Calculated properties

AuCaIn(100) surface (Pnma, orthorhombic), 10.9 Å thick; PET-OMAD-S (machine-learned potential); γ_surf 0.8 J/m2
CoRuScZr(110) surface (P4mm, tetragonal), 6.7 Å thick; GGA-PBEsol; γ_surf 2.2 J/m2